Formula	Symmetry	Method	Mean distance from the Se site to its 5 nearest neighbours [Å]
Sn3Se2	P21/m	PBE	2.970